According to DFT (PBEsol), spinel zirconium(IV) nitride has a lowest optical phonon at the zone centre (negative if imaginary) of 79.69 cm⁻¹.

At the DFT (PBEsol) level, MgRuGe2O6 (space group C2/m) (on the lattice of MgRuPb2O6) shows a lowest optical phonon at the zone centre (negative if imaginary) of -73.72 cm⁻¹.